Simulation summary

ScGaAl8N10 (space group Cm) by PBEsol (remark: doubtful: it relaxed to a cell whose proportions differ from the given one's by over 8%) => volume per atom 11 Å³/atom